Simulation summary

the BI⁺ + Cl dissociation pathway of isolated BClI⁺ was studied in ωB97M-V//ωB97X-D3(BJ) (remark: not checked against measurements), where its D(0 K) equals 6.02 eV.
the gas-phase dissociation Hf(vinyl)(OMe)3⁺ → Hf(OMe)3⁺ + C2H3 was studied in ωB97M-V//ωB97X-D3(BJ) (remark: not checked against measurements), where its D(0 K) equals 1.51 eV.
Within ωB97M-V//ωB97X-D3(BJ), the gas-phase dissociation Si(NH2)(NMe2)2⁺ → Si(NH2)(NMe2)⁺ + NMe2 (remark: not checked against measurements) is found to have a D(0 K) of 4.79 eV.
Within ωB97M-V//ωB97X-D3(BJ), the gas-phase reaction W(O)H$_2$⁻ → W(O)H + H⁻ (remark: not checked against measurements; a ground state's spin is unsure) is found to have a D(0 K) of 3.91 eV.
the gas-phase dissociation Mo(NtBu)2Cl⁻ → Mo(NtBu)Cl + NtBu⁻ was studied in ωB97M-V//ωB97X-D3(BJ) (remark: not checked against measurements), where its D(0 K) equals 5.77 eV.
Within ωB97M-V//ωB97X-D3(BJ), the gas-phase dissociation As(OEt)2⁻ → As(OEt) + OEt⁻ (remark: not checked against measurements) is found to have a D(0 K) of 2.42 eV.
the SrH + H⁺ dissociation channel of the isolated, rearranged SrH$_2$⁺ ion was studied in ωB97M-V//ωB97X-D3(BJ) (remark: not checked against measurements), where its D(0 K) equals 10.45 eV.
Within ωB97M-V//ωB97X-D3(BJ), the gas-phase dissociation nBuNH2⁺ → CH3CH2CH2CHNH2⁺ + H (parent molecule: butylamine) (remark: not checked against measurements) is found to have a D(0 K) of 0.75 eV.
Within ωB97M-V//ωB97X-D3(BJ), the gas-phase dissociation BMe(NH3)⁺ → BMe + NH3⁺ (remark: not checked against measurements) is found to have a D(0 K) of 4.53 eV.
Within ωB97M-V//ωB97X-D3(BJ), the gas-phase dissociation Htriaz⁻ → (CH3)2CHNN + NHiPr⁻ (parent molecule: 1,3-diisopropyltriazene) (remark: not checked against measurements; more diffuse functions might bind the anion more; the ion is at best metastable) is found to have a D(0 K) of 0.65 eV.
Within ωB97M-V//ωB97X-D3(BJ), the gas-phase dissociation TeH(iPr)⁻ (in loosely held pieces) → Te(iPr) + H⁻ (remark: not checked against measurements; a structure keeps a stray imaginary mode) is found to have a D(0 K) of 2.06 eV.
the gas-phase dissociation InF3(SMe2)⁻ → InF2(SMe2) + F⁻ was studied in ωB97M-V//ωB97X-D3(BJ) (remark: not checked against measurements), where its D(0 K) equals 2.79 eV.
the SiO + F⁺ dissociation channel of isolated SiOF⁺ was studied in ωB97M-V//ωB97X-D3(BJ) (remark: not checked against measurements), where its D(0 K) equals 10.84 eV.
the gas-phase reaction ZrCl$_3$(OAc)⁻ → ZrCl$_2$(OAc) + Cl⁻ was studied in ωB97M-V//ωB97X-D3(BJ) (remark: not checked against measurements), where its D(0 K) equals 2.45 eV.
the gas-phase dissociation RuH2(CO)2⁺ (rearranged) → RuH2(CO) + CO⁺ was studied in ωB97M-V//ωB97X-D3(BJ) (remark: not checked against measurements), where its D(0 K) equals 7.85 eV.
Within ωB97M-V//ωB97X-D3(BJ), the gas-phase dissociation Si(O)Me⁻ → SiO + CH3⁻ (remark: not checked against measurements) is found to have a D(0 K) of 2.73 eV.
Within ωB97M-V//ωB97X-D3(BJ), the gas-phase dissociation Co(EtCp)2⁺ → Co(EtCp) + EtCp⁺ (remark: not checked against measurements; the double hybrid and the other functionals disagree; a ground state's spin is unsure) is found to have a D(0 K) of 6.27 eV.
Within ωB97M-V//ωB97X-D3(BJ), the gas-phase dissociation Ti(SiH3)(OMe)3⁺ (rearranged) → Ti(SiH3)(OMe)2⁺ (rearranged) + OCH3 (remark: not checked against measurements; a ground state's spin is unsure) is found to have a D(0 K) of 4.68 eV.
Within ωB97M-V//ωB97X-D3(BJ), the gas-phase dissociation AuMe(C2H4)⁺ → Au(C2H4)⁺ + CH3 (remark: not checked against measurements) is found to have a D(0 K) of 1.47 eV.
the gas-phase dissociation ZnEtPh⁺ → ZnPh⁺ + C2H5 was studied in ωB97M-V//ωB97X-D3(BJ) (remark: not checked against measurements), where its D(0 K) equals 1.56 eV.
the BBr$_2$ + Br⁺ dissociation channel of isolated BBr$_3$⁺ was studied in ωB97M-V//ωB97X-D3(BJ) (remark: not checked against measurements), where its D(0 K) equals 5.58 eV.
Within ωB97M-V//ωB97X-D3(BJ), the gas-phase dissociation CuCl(vtms)⁺ (rearranged) → Cu(vtms)⁺ (rearranged) + Cl (vtms: vinyltrimethylsilane) (remark: not checked against measurements; the double hybrid and the other functionals disagree) is found to have a D(0 K) of 1.71 eV.
Within ωB97M-V//ωB97X-D3(BJ), the gas-phase dissociation NiCl2(thf)⁻ → NiCl(thf)⁻ (as loosely held pieces) + Cl (thf: tetrahydrofuran) (remark: not checked against measurements; a ground state's spin is unsure) is found to have a D(0 K) of 5.20 eV.
Within ωB97M-V//ωB97X-D3(BJ), the gas-phase dissociation MoOCl(OiPr)⁻ → MoO(OiPr) + Cl⁻ (remark: not checked against measurements) is found to have a D(0 K) of 2.38 eV.
gas-phase bond cleavage in AsOBr$_3$⁺ yielding neutral Br and a rearranged isomer of AsOBr$_2$⁺ was studied in ωB97M-V//ωB97X-D3(BJ) (remark: not checked against measurements), where its D(0 K) equals 0.88 eV.
the gas-phase dissociation Se(NHMe)2⁺ → Se(NHMe)⁺ + NHMe was studied in ωB97M-V//ωB97X-D3(BJ) (remark: not checked against measurements), where its D(0 K) equals 2.56 eV.
Within ωB97M-V//ωB97X-D3(BJ), the gas-phase dissociation AlH2(NMe3)⁺ → AlH2 + NMe3⁺ (remark: not checked against measurements) is found to have a D(0 K) of 3.79 eV.
Within ωB97M-V//ωB97X-D3(BJ), the gas-phase dissociation SiF3(NHMe)⁺ → SiF2(NHMe)⁺ + F (remark: not checked against measurements) is found to have a D(0 K) of 4.59 eV.
Within ωB97M-V//ωB97X-D3(BJ), the TiH$_3$ + Cl⁺ dissociation channel of the isolated, rearranged TiH$_3$Cl⁺ ion (remark: not checked against measurements) is found to have a D(0 K) of 9.60 eV.
Within ωB97M-V//ωB97X-D3(BJ), the gas-phase dissociation SH(OMe)⁺ → S(OMe) + H⁺ (remark: not checked against measurements) is found to have a D(0 K) of 7.88 eV.
the gas-phase dissociation c-C4H2F4⁺ (rearranged) → C4HF4 (SMILES FC1(F)[C]=CC1(F)F) + H⁺ (parent molecule: 3,3,4,4-tetrafluorocyclobutene) was studied in ωB97M-V//ωB97X-D3(BJ) (remark: not checked against measurements), where its D(0 K) equals 8.05 eV.
Within ωB97M-V//ωB97X-D3(BJ), the gas-phase reaction SiHF$_2$⁻ → SiF$_2$ + H⁻ (remark: not checked against measurements) is found to have a D(0 K) of 2.61 eV.